We ran BLYP on TiSiC₂ in P4̄m2, No. 115 and found that its volume is 12 Å³/atom. We ran mBJ on GaBP2 in P-4m2 (+1% biaxial strain in the (001) plane) and found that its computed smallest direct gap is 1.470 eV.